DFT results

tetragonal LaIr₂Zn₂ in P4/mmm, (111) face by learned potential, on a structure that it relaxed and DFT didn't => adsorption energy of H by a learned potential, on a structure that it relaxed and DFT didn't -0.81 eV